First-principles data

InNi$_2$Au$_3$ (space group P-6m2) was studied in r2SCAN, where its heat of formation equals 0.13 eV per atom. W3Cr (space group Fm-3m) was studied in OFR2, where its heat of formation equals 0.07 eV per atom. Within HSE06, WS2O (space group P6/mmm) is found to have a calculated energy gap of 0.00 eV. Within r2SCAN, Ga$_2$AgKS$_4$ (space group I-42m) is found to have an ε(0) of 8.6. IrBaSiO$_6$ (space group P312) was studied in r2SCAN, where its magnetic moment per atom equals 0.32 μB per atom. Al$_4$PAsSb$_2$ (space group P3m1) was studied in PBEsol, where its directional harmonic mean hole mass ⟨1/m$_h$*⟩⁻¹ equals 0.261 mₑ, its G$_{Hill}$ equals 32.77 GPa, its VRH Young's modulus equals 83.84 GPa, its elastic stiffness c11 equals 110.9 GPa and its elastic stiffness c12 equals 42.40 GPa. Within PBEsol, SnIrCoSc$_3$ (space group I4/mmm) is found to have a ρ of 7.853 g/cc, an average nearest-neighbor distance of 2.775 angstrom, a unit-cell edge length a of 4.396 angstrom, a lattice parameter c of 22.09 angstrom, an avg. distance from Ir to its 13 NNs of 2.882 angstrom and an avg. distance from Co to its 13 NNs of 2.882 angstrom. Zn$_2$AgMg (space group I4/mmm) was studied in HSE06, where its heat of formation equals -0.08 eV per atom.